{"compound": "ordered AlAs0.25Sb0.75", "space_group": "I-42m", "method": "PBEsol", "C13 [GPa]": 43.59, "C33 [GPa]": 85.86, "C44 [GPa]": 39.57, "Poisson's ratio (Hill)": 0.273, "Vickers hardness (empirical model) [GPa]": 4.661, "polycrystalline longitudinal sound velocity [km/s]": 4.899}
{"compound": "TiCu2", "space_group": "P6/mmm", "method": "LDA", "C13 [GPa]": 92.18, "C33 [GPa]": 284.8, "C44 [GPa]": 45.15, "Poisson's ratio (Hill)": 0.322, "polycrystalline longitudinal sound velocity [km/s]": 5.758, "polycrystalline shear wave velocity [km/s]": 2.949}